Computed values

| Crystal | Symmetry | Theory | Remark | E − E_rocksalt [meV/atom] |
|---|---|---|---|---|
| niobium carbide | F4̄3m, no. 216 | TPSS | doubtful: it includes the strain energy of another functional's geometry | 655.1 |
| BiTe | F-43m | optB86b-vdW | doubtful: it includes the strain energy of another functional's geometry | 350.3 |